Computed values

Sr₂Ag in #139, constrained to the Ba₂Ag lattice by r2SCAN+D4 -> mean Fermi velocity 4.186 10⁵ m/s
CaCu₄P₂ in #166 by optB88-vdW -> volume 15.2 Å³ per atom
N4IBr3Cl4 in P-1 by r2SCAN+D3(BJ) -> highest zone-centre vibration of the computed cell 2405 cm⁻¹, energy of mixing from NBrCl and NICl in the P-1 structure 1.911 meV/atom
In₇NP₃As₃ in #160 by MS0 (remark: doubtful: it includes the strain energy of another functional's geometry) -> formation energy -0.11 eV per atom
Hf₅Si in #155, constrained to the Ti₅Si lattice by DFT (LDA) -> density of states within about 0.2 eV of the Fermi level 0.718 states/eV per atom
CsNaHgF₆ in #149 by DFT-PBEsol (remark: doubtful: the cell is unstable against strain in DFT) -> elastic constant C11 -67.40 GPa, elastic constant C12 113.3 GPa, elastic constant C13 13.87 GPa, elastic constant C33 23.85 GPa, elastic constant C44 5.52 GPa, shear modulus (Hill average) 5.99 GPa
AlB3P4 in Cm by AM05 -> volume 13.7 Å³ per atom
CrCdInF6 in P312 by LDA+U -> lowest optical phonon at the zone centre (negative if imaginary) 49.48 cm⁻¹
Sr₂SeTe in #166 by hybrid DFT (HSE06) -> calculated band gap 2.56 eV
V₄CrFe₃ in #5 by DFT-PBEsol -> volume 11.5 Å³ per atom
InTe in #225, +3% [001]/[110] shear strain by DFT (r2SCAN) (remark: without LO-TO splitting) -> highest zone-center phonon frequency 83 cm⁻¹
rock-salt CaO in #225 by DFT-PBEsol -> calculated smallest direct gap 3.899 eV [experimental value: smallest direct gap 6.88 eV (NaCl structure, 2 K, at X)]
CsRbAuI in #216 by hybrid DFT (HSE06) -> lattice constant a 8.901 Å, density 5.107 g/cm³, mean distance to the nearest neighbour 3.854 Å
OsTlOCl₄ in #12, biaxially strained by +3% in the (100) plane, cell otherwise fixed by DFT-PBEsol -> density of states within about 0.2 eV of the Fermi level 0.577 states/eV per atom
Pb₂In₂STe₄ in #164 by rVV10 -> formation energy -0.35 eV per atom
rutile SnO₂, +2.4% axial strain along [100] at fixed cross-section by DFT (r2SCAN) -> mean distance to the nearest neighbour 2.074 Å, shortest distance from Sn to its first shell of neighbours 2.074 Å, longest distance from Sn to its first shell of neighbours 2.087 Å
RbHgBiBrCl₅ in #1 by DFT-PBEsol -> transverse speed of sound in a polycrystal 1.000 km/s, elastic Debye temperature 103.0 K
TaCu₃Al₂ in #123 by SevenNet-0 (machine-learned potential) (remark: doubtful: it relaxed to a cell whose proportions differ from the given one's by over 8%) -> lowest optical phonon at the zone centre (negative if imaginary) 58.75 cm⁻¹
MoTaW₄ in #65 by EAM (force field) (remark: without LO-TO splitting) -> highest zone-center phonon frequency 237 cm⁻¹
IrLiIn₂ in #225 by hybrid DFT (HSE06) -> density of states within about 0.2 eV of the Fermi level 0.303 states/eV per atom, mean Fermi velocity 10.89 10⁵ m/s
Ir2Cd3 in P-3m1 by DFT (r2SCAN) -> volume 19.3 Å³ per atom
Y₂OS₂ in #36 by rVV10 (remark: without LO-TO splitting) -> highest zone-center phonon frequency 433 cm⁻¹
CdHg2TeSSe in P21 by optB88-vdW (remark: doubtful: it includes the strain energy of another functional's geometry) -> formation energy -0.26 eV per atom
K₅AuO₂Te in #123 by DFT (r2SCAN) -> mean electron effective mass 0.92 electron masses
Al₃Co₂ in #164 by AM05 -> density of states within about 0.2 eV of the Fermi level 0.788 states/eV per atom, shear modulus (Hill average) 85.55 GPa, Young's modulus (Hill average) 215.3 GPa, elastic constant C11 257.9 GPa, elastic constant C12 106.4 GPa, elastic constant C13 73.16 GPa
NbTaCo in #74, constrained to the NbTaV lattice by WC -> density of states within about 0.2 eV of the Fermi level 1.396 states/eV per atom, spin polarisation near the Fermi level -2.10 %, largest spin moment on one atom 0.375 μB
Hf₂RuCu in #225 by sX-LDA -> density of states within about 0.2 eV of the Fermi level 0.539 states/eV per atom, mean Fermi velocity 4.203 10⁵ m/s
Sc₆Bi₂SbS₃ in #12, +1.6% axial strain along [010] at fixed cross-section by DFT-PBEsol (remark: without LO-TO splitting) -> highest zone-center phonon frequency 312 cm⁻¹
TiAu3 in P4/mmm by EAM (force field) -> bulk modulus 141 GPa
CaFe₂Si₂ in #139, under uniaxial strain of -1% in the [100] direction by DFT-PBEsol -> volume 14.8 Å³ per atom
SnGeSeTe in P21/m, +1% uniaxial strain along [010] by rVV10 -> lowest optical phonon at the zone centre (negative if imaginary) 22.93 cm⁻¹
HfSnO₄ in #88 by DFT (r2SCAN) -> volume 11.3 Å³ per atom